We ran harmonic transition-state theory on optB88-vdW//rev-vdW-DF2 on the H-transfer step CH3CH2OH(ad) + hfac(ad) → CH3CH2O(ad) + hfacH(ad) on the (0001) facet of Ru (Hhfac: hexafluoroacetylacetone (enol), hfac: hexafluoroacetylacetonate) (remark: the same calculation in rev-vdW-DF2 missed its lab check on barriers; no saddle was found on the path) and found that its log10 k_b (s⁻¹ per site, unit coverages) at 300 °C is 10.3.